Calculated properties

We ran r2SCAN+rVV10 on hexagonal Ga3FeO6 (space group P-6m2) and found that its site magnetic moment (max.) is 3.52 μB, its saturation magnetization is 0.00 T and its energy change from FM to the most stable non-FM ordering is -428 meV per magnetic atom.
When ScZr3Fe3RuSn4 (space group Pm) is calculated with r²SCAN, the site magnetic moment (max.) is 2.72 μB, the saturation magnetization is 0.00 T, the abs(P(EF)) is 0.00 % and the energy change from FM to the most stable non-FM ordering is -74.3 meV per magnetic atom.
We ran r²SCAN on orthorhombic HfAl2N3 (space group Cmc21) and found that its formation energy is -1.43 eV per atom.
We ran r2SCAN+rVV10 on tetragonal Ga2BeTe2 (space group P-4m2) and found that its average volume per atom is 26.9 A^3/atom.
We ran r2SCAN+U on triclinic Ni2SrO4 (space group P-1) and found that its calculated density is 5.32 g/cm3 and its formation energy with respect to competing phases is 54 meV per atom.
When tetragonal Bi3In4Sb (space group I-42m) is calculated with r2SCAN+rVV10, the magnetic moment per atom is 0.00 μ_B/atom.
When trigonal W2ZnO5 (space group P3m1) is calculated with r²SCAN, the computed E_gap is 0.59 eV.
When tetragonal Sn2ZnSiO5 (space group I4mm) is calculated with r2SCAN+rVV10, the formation energy is -1.77 eV per atom.
When orthorhombic Nb3B (space group Cmcm) is calculated with r²SCAN, the incompressibility is 197 GPa.
When tetragonal V4ZnO9 (space group P4/n) is calculated with r2SCAN+U, the calculated density is 4.05 g/cm3 and the formation energy with respect to competing phases is 65 meV per atom.
We ran r²SCAN on the (02-21) surface of rhombohedral OsScBiKO6 (space group R3) (remark: may be polar) and found that its specific surface energy is 1.03 J m-2.
When orthorhombic FeLiGeO4 (space group C2221) is calculated with r2SCAN+U, the incompressibility is 50 GPa.
When monoclinic BeBPSO8 (space group P2) is calculated with r²SCAN, the computed E_gap is 7.28 eV.
We ran r2SCAN+U on FeMoO3 (space group R-3) and found that its net magnetization per magnetic atom after relaxation of the spin directions is 0.00 μB.
We ran HSE on monoclinic ZrCr2YO6 (space group P21) and found that its computed minimum direct band gap is 1.36 eV.
We ran HSE06+D3 on Ag3CuTeSe (space group I213) and found that its computed E_gap is 0.91 eV.